Simulation summary

formula & system & functional & remark & result \\
\hline
the reaction AlH2(N(CH3)2)* → AlH(N(CH3)2)* + H* on Al/Co-terminated CoAl(110) & - & RPBE//rev-vdW-DF2 & this method puts whole depositions too far uphill & reaction energy (each species adsorbed separately) -0.17 eV \\
clean Ru(0001) & reaction Ru(EtCp)2 → C14H17Ru* + H* (by C-H scission; Ru(EtCp)2 = bis(ethylcyclopentadienyl)ruthenium) at a full inhibitor layer of trimethoxy(propyl)silane (bound by Si(nPr)(OMe)3 → SiC6H15O3* + ½ H2; 1.9 per nm²), 1.57 nm² supercell, gas pressure 10 Pa & transition-state theory on r2SCAN+rVV10 & not checked against measurements; an unconfirmed saddle; with estimated vibrations & Arrhenius activation energy of the reaction from the adsorbed state (250 °C) 1.53 eV; log10 of the prefactor of the reaction from the adsorbed state in s⁻¹ (250 °C) 12.8; log10 of the rate constant of the reaction from the adsorbed state in s⁻¹ (250 °C) -1.9; log10 of the reverse rate constant in s⁻¹ (250 °C) 2.0; log10 of the reaction probability per collision (250 °C) -12.9 \\
the reaction IrF6* + Al* → IrF5* + AlF* on Ir(111) & - & harmonic transition-state theory on optB88-vdW//rev-vdW-DF2 & the same calculation in rev-vdW-DF2 missed its lab check on barriers; the barrier may be too low, as DFT didn't follow the whole path & log10 of the forward rate constant in s⁻¹ (200 °C, per site at unit coverages) 12.1; log10 of the forward rate constant in s⁻¹ (300 °C, per site at unit coverages) 12.2; log10 of the forward rate constant in s⁻¹ (400 °C, per site at unit coverages) 12.2; log10 of the backward rate constant in s⁻¹ (300 °C, per site at unit coverages) -15.0 \\
Zr(NEtMe)4 adsorbed on hydroxylated monoclinic ZrO2(-111), with 4.5 bridging OH per nm² & molecular adsorption, coverage 0.75 nm⁻² & r2SCAN+rVV10 & a bond of the surface opens & shortest bond from adsorbate N to surface Zr 2.44 Å; shortest bond from adsorbate Zr to surface O 2.19 Å; shortest hydrogen bond (O-H···N, from the surface's H to the acceptor) 1.98 Å; largest change in Zr-N bond length on adsorption 0.371 Å; largest change in C-N bond length on adsorption 0.053 Å; largest change in C-H bond length on adsorption -0.017 Å \\
amorphous InGaZnO4 (cooled at 270 K/ps) & Zn atom (bonded to 3 O; to 4 O without the defect; 1.77 Å from the defect) at an O vacancy (charge 0; the missing O was bonded to 1 In and 2 Zn; nearest metals Zn at 1.4 Å, In at 1.7 Å, Zn at 1.8 Å, In at 3.2 Å and Zn at 3.5 Å) & DFT (r2SCAN) & not checked against measurements; a learned potential made the glass; the structure isn't a minimum in HSE06; with the core hole its sign may differ & initial-state Zn 1s binding-energy shift (relative to its element's mean in the defect-free film) 1.11 eV; initial-state Zn 1s binding-energy shift (relative to the same atom without the defect) 1.03 eV \\
NH$_{3}$-assisted hydrolysis of the Si–N bond in the silicon nitride cluster model SiF$_{3}$-NHSiH$_{3}$ in aqueous solution & 3 extra explicit H2O, [etchant] = 1 M, associative pathway & PBE0-D3(BJ)/SMD//B3LYP-D4 & this method missed its lab check; ωB97M-V's Si-N barriers are far below those from measured etch rates & Gibbs energy barrier at 25 °C (largest rise from the reactants or any minimum reached first) 28.3 kJ/mol; log10 of the Eyring rate per bond in s⁻¹ (25 °C, 1 mol/L of etchant) 7.8 \\
CoCp2 adsorbed on amorphous Si3N4 with 4.3 NH2 and 4.3 NH per nm² & molecular adsorption, coverage 0.86 nm⁻² & r2SCAN+rVV10 & not checked against measurements; one small patch, and a learned potential made the glass; the surface is metastable, as it has a lower form & adsorption energy (negative if bound) -0.72 eV \\
gas-phase dissociative electron attachment e⁻ + BHEt2 → BEt2 + H⁻ & - & r2SCAN-D4//ωB97X-D3(BJ) & not checked against measurements & thermochemical threshold energy at 0 K 3.51 eV \\
clean Mo(110) & inhibitor layer of N,N-dimethylaniline (bound by PhNMe2 → C8H10N* + ½ H2), cell footprint 1.54 nm² & r2SCAN+rVV10 & this method missed its lab check on layers' densities and losses; its electronic state is in doubt & reaction energy per added molecule (from 2 to 2.6 per nm²) 0.64 eV \\
reaction W(CH3C(CH2)(CH3)N)((CH3)3CN)(N(CH3)2)2* → W((CH3)3CN)(N(CH3)2)2* + CH3C(CH2)(CH3)N* on W(110) & - & optB88-vdW//rev-vdW-DF2 & the same calculation in rev-vdW-DF2 missed its lab check; no saddle, as the path falls straight to the products & energy of the proposed path's top above the adsorbed reactant 0.40 eV \\
the gas-phase dissociative ionization e⁻ + B(SMe)3 → B(SMe)2 + SMe⁺ + 2 e⁻ & - & r2SCAN-D4//ωB97X-D3(BJ) & not checked against measurements & thermochemical threshold energy at 0 K 13.05 eV \\
gas-phase O⁺ formation via e⁻ + CuO → Cu + O⁺ + 2e⁻ & - & B2GP-PLYP-D3(BJ)//ωB97X-D3(BJ) & not checked against measurements & thermochemical threshold energy at 0 K 16.33 eV \\
Si(100)-(2×1), with one H on each dimer atom, carrying the product of Si-H* + RuCpEt(CO)2 → Si-RuEt(CO)2* + CpH & reaction RuEt(CO)2* + H2 → RuH(CO)2* + C2H6 (with further changes of bonds), 1.18 nm² cell, gas at 10 Pa & transition-state theory on optB88-vdW//r2SCAN+rVV10 & not checked against measurements; a lower path may exist; includes a rearrangement of the surface; other bonds change too & log10 of the net rate per site in s⁻¹, ignoring competing reactions (150 °C) 0.4; log10 of the net rate per site in s⁻¹, ignoring competing reactions (250 °C) 0.9; log10 of the net rate per site in s⁻¹, ignoring competing reactions (350 °C) 1.2; log10 of the net rate per site in s⁻¹, ignoring competing reactions (450 °C) 1.4 \\
gas-phase dissociative ionization e⁻ + Nb(NtBu)(NEt2) → Nb(NtBu) + NEt2⁺ (rearranged) + 2 e⁻ & - & B2GP-PLYP-D3(BJ)//ωB97X-D3(BJ) & not checked against measurements; a ground state's spin is unsure & thermochemical threshold energy at 0 K 8.52 eV \\
AlClI(ads) → AlI(ads) + Cl(ads) on RhAl(110) with mixed Al/Rh termination & - & harmonic transition-state theory on optB88-vdW//rev-vdW-DF2 & the same calculation in rev-vdW-DF2 missed its lab check on barriers; a pose with a barely broken bond is lower; a lower path, on which other bonds change too, may exist & log10 of the forward rate constant in s⁻¹ (200 °C) 6.4; log10 of the forward rate constant in s⁻¹ (300 °C) 7.4; log10 of the forward rate constant in s⁻¹ (400 °C) 8.1 \\
β-ZrF$_{4}$(100) with one additional formula unit of ZrF$_{4}$ & reaction Zr(CH3)* + F* + Al(CH3)3(g) → Zr(CH3)2* + AlF(CH3)2(g) at the added Zr atom (originally bonded to 6 F), simulation cell with a 1.54 nm² cross-section parallel to the surface & HSE06-D3(BJ)//r2SCAN+rVV10 & not checked against measurements & reaction energy of the ligand's uptake 0.41 eV \\